First-principles data

formula	case	method	remark	result
α-In2Se3/α-In2Se3 bilayer (top layer fourfold side down, bottom layer fourfold side up, stacking AcBbA BcCaB)	biaxially strained by -1%, stacking written from the bottom layer up, anion sites capitalized	rev-vdW-DF2 with spin-orbit coupling	not checked against measurements; a layer's own planes slip at some shifts, so it may keep its form only by symmetry	valence-band maximum (VBM) at Γ vs. vacuum above the slab -6.342 eV; layer-projected weight of the valence band maximum (VBM) on layer 1 from the bottom 0.00 %; layer-projected weight of the valence band maximum (VBM) on layer 2 from the bottom 100 %; E_CBM(Γ) − E_vac (top side) -5.931 eV; layer-projected weight of the conduction band minimum (CBM) on layer 1 from the bottom 49 %; layer-projected weight of the conduction band minimum (CBM) on layer 2 from the bottom 51 %
few-layer WS2 (5 layers, stacked AbA CaC AbA CaC AbA)	stacking listed bottom to top, anions in uppercase	HSE06 on r2SCAN+rVV10 geometries	not checked against measurements	valence-band maximum (VBM) at Γ vs. vacuum above the slab -5.546 eV; layer-projected weight of the valence band maximum (VBM) on layer 1 from the bottom 6 %; layer-projected weight of the valence band maximum (VBM) on layer 2 from the bottom 25 %; layer-projected weight of the valence band maximum (VBM) on layer 3 from the bottom 40 %; layer-projected weight of the valence band maximum (VBM) on layer 4 from the bottom 25 %; layer-projected weight of the valence band maximum (VBM) on layer 5 from the bottom 6 %
AbC AcB-stacked antiparallel bilayer ZrSe2	out-of-plane pressure of 1 GPa, stacking labeled bottom to top, anions in uppercase	LDA	not checked against measurements; rough, as the gap is nearly or fully closed	valence band maximum with respect to the top-surface vacuum level -5.544 eV; conduction band minimum relative to the top vacuum level -5.411 eV
an NbOI2-type monolayer of NbOI2	at +2% strain along the metal-oxygen chain axis with the other axis held, relaxed from a polar start	LDA	not checked against measurements	valence band maximum with respect to the top-surface vacuum level -5.417 eV; conduction band minimum relative to the top vacuum level -4.651 eV
an antiparallel bilayer of ZrS2 on GaSe in AbbA CbA stacking	sites lettered from the bottom, anions in capitals, strained to a common lattice	optB86b-vdW	not checked against measurements	valence band maximum with respect to the top-surface vacuum level -6.004 eV; conduction band minimum relative to the top vacuum level -5.399 eV
single-layer SnTe with the SnS-type structure	subjected to -1% biaxial strain, after structural optimization of a polar input geometry	HSE06 on r2SCAN+rVV10 geometries	not checked against measurements	valence band maximum relative to the vacuum above (at 0.80 of the way from Γ to X) -4.141 eV; conduction band edge E_c at 0.83 of the Γ–Y distance from the zone center, relative to the vacuum level on the upper side -3.229 eV
bilayer of α-In2Se3-type Ga2S3 (fourfold side down) on α-In2Se3-type Ga2S3 (fourfold side up) in AcBbA BaAcB stacking	stacking listed bottom to top, anions in uppercase	rev-vdW-DF2 with spin-orbit coupling	not checked against measurements	valence band maximum at 0.31 of the way from Γ to M relative to the upper vacuum level -6.957 eV; layer-projected weight of the valence band maximum (VBM) on layer 1 from the bottom 50 %; layer-projected weight of the valence band maximum (VBM) on layer 2 from the bottom 50 %; E_CBM(Γ) − E_vac (top side) -5.448 eV; layer-projected weight of the conduction band minimum (CBM) on layer 1 from the bottom 50 %; layer-projected weight of the conduction band minimum (CBM) on layer 2 from the bottom 50 %
5-layer stack of WSe2 in AbA CaC AbA BcB CaC stacking	stacking listed bottom to top, anions in uppercase	rev-vdW-DF2 with spin-orbit coupling	not checked against measurements	valence-band maximum (VBM) at K vs. vacuum above the slab -5.085 eV; layer-projected weight of the valence band maximum (VBM) on layer 1 from the bottom 0.00 %; layer-projected weight of the valence band maximum (VBM) on layer 2 from the bottom 0.00 %; layer-projected weight of the valence band maximum (VBM) on layer 3 from the bottom 0.00 %; layer-projected weight of the valence band maximum (VBM) on layer 4 from the bottom 1 %; layer-projected weight of the valence band maximum (VBM) on layer 5 from the bottom 99 %
4-layer stack of GaSe in AbbA BccB CaaC AbbA stacking	stacking listed bottom to top, anions in uppercase	HSE06 on r2SCAN+rVV10 geometries	not checked against measurements	valence band maximum at 0.08 of the way from Γ to M relative to the upper vacuum level -5.746 eV; layer-projected weight of the valence band maximum (VBM) on layer 1 from the bottom 13 %; layer-projected weight of the valence band maximum (VBM) on layer 2 from the bottom 35 %; layer-projected weight of the valence band maximum (VBM) on layer 3 from the bottom 38 %; layer-projected weight of the valence band maximum (VBM) on layer 4 from the bottom 15 %; E_CBM(Γ) − E_vac (top side) -3.627 eV
6 ML MoSe2 with layer sequence (AbA)(BcB)(CaC)(AbA)(BcB)(CaC)	stacking listed bottom to top, anions in uppercase	LDA	not checked against measurements	valence band maximum with respect to the top-surface vacuum level -5.271 eV; conduction band minimum relative to the top vacuum level -4.589 eV
4-layer MoS2 with AbA CaC AcA CaC stacking	stacking listed bottom to top, anions in uppercase	rev-vdW-DF2	not checked against measurements	valence band maximum with respect to the top-surface vacuum level -5.556 eV; conduction band minimum relative to the top vacuum level -4.578 eV
a bilayer of H-WSTe (Te-W-S from the bottom) on MoSe2 in AbA CbC stacking	sites lettered from the bottom, anions in capitals, strained to a common lattice	HSE06 on r2SCAN+rVV10 geometries	not checked against measurements	valence-band maximum (VBM) at Γ vs. vacuum above the slab -6.172 eV; layer-projected weight of the valence band maximum (VBM) on layer 1 from the bottom 2 %; layer-projected weight of the valence band maximum (VBM) on layer 2 from the bottom 98 %; conduction band minimum at K relative to the top vacuum level -5.319 eV; layer-projected weight of the conduction band minimum (CBM) on layer 1 from the bottom 100 %; layer-projected weight of the conduction band minimum (CBM) on layer 2 from the bottom 0.00 %
4-layer stack of BN in Ab Bc Ab Ba stacking	stacking listed bottom to top, anions in uppercase	HSE06 on r2SCAN+rVV10 geometries	not checked against measurements	VB maximum position w.r.t. the vacuum above the slab (at 0.95 of the Γ→K segment) -6.626 eV; layer-projected weight of the valence band maximum (VBM) on layer 1 from the bottom 0.00 %; layer-projected weight of the valence band maximum (VBM) on layer 2 from the bottom 1 %; layer-projected weight of the valence band maximum (VBM) on layer 3 from the bottom 38 %; layer-projected weight of the valence band maximum (VBM) on layer 4 from the bottom 61 %; M-valley conduction band edge E_c relative to the vacuum level on the upper side -0.962 eV
a parallel bilayer of WSi2N4 on MoSi2N4 in AbBcBbA BcCaCcB stacking	sites lettered from the bottom, anions in capitals, strained to a common lattice	HSE06 on r2SCAN+rVV10 geometries	not checked against measurements	valence-band maximum (VBM) at Γ vs. vacuum above the slab -5.560 eV; layer-projected weight of the valence band maximum (VBM) on layer 1 from the bottom 6 %; layer-projected weight of the valence band maximum (VBM) on layer 2 from the bottom 94 %; conduction band minimum at K relative to the top vacuum level -3.373 eV; layer-projected weight of the conduction band minimum (CBM) on layer 1 from the bottom 100 %; layer-projected weight of the conduction band minimum (CBM) on layer 2 from the bottom 0.00 %
4-layer stack of InSe in AbbA CaaC AccA CbbC stacking	stacking listed bottom to top, anions in uppercase	rev-vdW-DF2	not checked against measurements	valence band maximum with respect to the top-surface vacuum level -5.646 eV; conduction band minimum relative to the top vacuum level -5.029 eV
single-layer GeS with the SnS-type structure	subjected to -2% biaxial strain, after structural optimization of a polar input geometry	LDA	not checked against measurements	valence band maximum with respect to the top-surface vacuum level -4.332 eV; conduction band minimum relative to the top vacuum level -3.499 eV
vdW heterobilayer (top layer HfSe2, bottom layer GaSe, parallel alignment, AbbA BcA stacking)	anion positions in capital letters, lowest plane first, strained to remove the lattice mismatch	rev-vdW-DF2	not checked against measurements	valence band maximum with respect to the top-surface vacuum level -5.747 eV; conduction band minimum relative to the top vacuum level -5.173 eV
pair of identically oriented GaS monolayers stacked as AbbA BccB	stacking listed bottom to top, anions in uppercase	r2SCAN+rVV10	not checked against measurements	VB maximum position w.r.t. the vacuum above the slab (at 0.17 of the Γ→K segment) -6.193 eV; layer-projected weight of the valence band maximum (VBM) on layer 1 from the bottom 49 %; layer-projected weight of the valence band maximum (VBM) on layer 2 from the bottom 51 %; M-valley conduction band edge E_c relative to the vacuum level on the upper side -3.814 eV; layer-projected weight of the conduction band minimum (CBM) on layer 1 from the bottom 49 %; layer-projected weight of the conduction band minimum (CBM) on layer 2 from the bottom 51 %
parallel bilayer of GaSe-type AlS on H-MoTe2 in AbA BccB stacking	anion positions in capital letters, lowest plane first, strained to remove the lattice mismatch	rev-vdW-DF2 with spin-orbit coupling	not checked against measurements	valence-band maximum (VBM) at K vs. vacuum above the slab -4.937 eV; layer-projected weight of the valence band maximum (VBM) on layer 1 from the bottom 100 %; layer-projected weight of the valence band maximum (VBM) on layer 2 from the bottom 0.00 %; M-valley conduction band edge E_c relative to the vacuum level on the upper side -4.341 eV; layer-projected weight of the conduction band minimum (CBM) on layer 1 from the bottom 3 %; layer-projected weight of the conduction band minimum (CBM) on layer 2 from the bottom 97 %
an antiparallel bilayer of PtSe2 in AbC AcB stacking	under a vertical pressure of 2 GPa, sites lettered from the bottom, anions in capitals	HSE06 on r2SCAN+rVV10 geometries	not checked against measurements	VB maximum position w.r.t. the vacuum above the slab (at 0.21 of the Γ→K segment) -5.349 eV; layer-projected weight of the valence band maximum (VBM) on layer 1 from the bottom 52 %; layer-projected weight of the valence band maximum (VBM) on layer 2 from the bottom 48 %; E_CBM − E_vac(top) at 0.50 of the way from Γ to M -4.334 eV; layer-projected weight of the conduction band minimum (CBM) on layer 1 from the bottom 45 %; layer-projected weight of the conduction band minimum (CBM) on layer 2 from the bottom 55 %
3-layer stack of MoSi2N4 in AbBcBbA CaAbAaC AcCbCcA stacking	stacking listed bottom to top, anions in uppercase	rev-vdW-DF2	not checked against measurements	valence band maximum with respect to the top-surface vacuum level -5.516 eV; conduction band minimum relative to the top vacuum level -3.967 eV
a stack of α-In2Se3-type Ga2Se3 (fourfold side down), α-In2Se3-type Ga2Se3 (fourfold side up) and α-In2Se3-type Ga2Se3 (fourfold side down) (bottom to top) in AbBcA BcAaB AbBcA stacking	sites lettered from the bottom, anions in capitals	HSE06 on r2SCAN+rVV10 geometries	not checked against measurements	valence band maximum at 0.32 of the way from Γ to M relative to the upper vacuum level -6.600 eV; layer-projected weight of the valence band maximum (VBM) on layer 1 from the bottom 52 %; layer-projected weight of the valence band maximum (VBM) on layer 2 from the bottom 47 %; layer-projected weight of the valence band maximum (VBM) on layer 3 from the bottom 0.00 %; E_CBM(Γ) − E_vac (top side) -4.992 eV; layer-projected weight of the conduction band minimum (CBM) on layer 1 from the bottom 18 %
α-In2Se3-type In2S3 bilayer with AcBbA BcCaB stacking and the fourfold-coordinated cations of both layers next to the interface	stacking listed bottom to top, anions in uppercase	rev-vdW-DF2	not checked against measurements; a layer's own planes slip at some shifts, so it may keep its form only by symmetry	valence band maximum with respect to the top-surface vacuum level -7.177 eV; conduction band minimum relative to the top vacuum level -6.280 eV
a stack of MoSe2, MoSe2 and WSe2 (bottom to top) in AbA BaB AbA stacking	sites lettered from the bottom, anions in capitals, strained to a common lattice	HSE06 on r2SCAN+rVV10 geometries	not checked against measurements	valence-band maximum (VBM) at Γ vs. vacuum above the slab -5.419 eV; layer-projected weight of the valence band maximum (VBM) on layer 1 from the bottom 12 %; layer-projected weight of the valence band maximum (VBM) on layer 2 from the bottom 52 %; layer-projected weight of the valence band maximum (VBM) on layer 3 from the bottom 36 %; conduction band edge E_c at 0.56 of the Γ–K distance from the zone center, relative to the vacuum level on the upper side -3.809 eV; layer-projected weight of the conduction band minimum (CBM) on layer 1 from the bottom 38 %
bilayer of WSSe (S-W-Se from the bottom) on WSSe (Se-W-S from the bottom) in AbA BaB stacking	stacking listed bottom to top, anions in uppercase	optB86b-vdW	not checked against measurements	valence band maximum with respect to the top-surface vacuum level -4.750 eV; conduction band minimum relative to the top vacuum level -3.600 eV
single-layer SnSe with the SnS-type structure	subjected to +2% biaxial strain, after structural optimization of a polar input geometry	HSE06 on r2SCAN+rVV10 geometries	not checked against measurements	valence band maximum relative to the vacuum above (at 0.78 of the way from Γ to X) -4.980 eV; conduction band minimum relative to the vacuum above (at 0.80 of the way from Γ to X) -3.152 eV
a bilayer of H-MoSTe (S-Mo-Te from the bottom) on MoSe2 in AbA BcB stacking	sites lettered from the bottom, anions in capitals, strained to a common lattice	r2SCAN+rVV10	not checked against measurements	valence-band maximum (VBM) at Γ vs. vacuum above the slab -3.885 eV; layer-projected weight of the valence band maximum (VBM) on layer 1 from the bottom 54 %; layer-projected weight of the valence band maximum (VBM) on layer 2 from the bottom 46 %; conduction band edge E_c at 0.56 of the Γ–K distance from the zone center, relative to the vacuum level on the upper side -3.337 eV; layer-projected weight of the conduction band minimum (CBM) on layer 1 from the bottom 3 %; layer-projected weight of the conduction band minimum (CBM) on layer 2 from the bottom 97 %
an antiparallel bilayer of SnS2 in AbC AcB stacking	at -2% biaxial strain, sites lettered from the bottom, anions in capitals	optB86b-vdW	not checked against measurements	valence band maximum with respect to the top-surface vacuum level -6.687 eV; conduction band minimum relative to the top vacuum level -5.379 eV
monolayer SnSe2 on a polar monolayer of α-In2Se3-type Ga2Se3	1×1 on 1×1 cells, the polar layer strained to fit, the polar layer's dipole towards SnSe2, which lies on its fourfold side	r2SCAN+rVV10	not checked against measurements; rough, as the gap is nearly or fully closed	valence band maximum at 0.33 of the way from Γ to M relative to the upper vacuum level -5.286 eV; layer-projected weight of the valence band maximum (VBM) on layer 1 from the bottom 100 %; layer-projected weight of the valence band maximum (VBM) on layer 2 from the bottom 0.00 %; M-valley conduction band edge E_c relative to the vacuum level on the upper side -5.226 eV; layer-projected weight of the conduction band minimum (CBM) on layer 1 from the bottom 4 %; layer-projected weight of the conduction band minimum (CBM) on layer 2 from the bottom 96 %
1L-SnS (SnS-type)	armchair strain: +4%, zigzag axis: fixed, ions relaxed, initial structure: polar	r2SCAN+rVV10	not checked against measurements	valence-band maximum (VBM) at Γ vs. vacuum above the slab -5.067 eV; conduction band edge E_c at 0.80 of the Γ–Y distance from the zone center, relative to the vacuum level on the upper side -3.151 eV
vdW heterojunction of 1L ZrS2 on 1L H-MoTe2 with antiparallel AbA-BaC stacking order	anion positions in capital letters, lowest plane first, strained to remove the lattice mismatch	optB86b-vdW	not checked against measurements; rough, as the gap is nearly or fully closed	valence band maximum with respect to the top-surface vacuum level -5.566 eV; conduction band minimum relative to the top vacuum level -5.573 eV
3-layer stack of WSi2N4 in AbBcBbA CaAbAaC AcCbCcA stacking	stacking listed bottom to top, anions in uppercase	optB86b-vdW	not checked against measurements	valence band maximum with respect to the top-surface vacuum level -5.255 eV; conduction band minimum relative to the top vacuum level -3.374 eV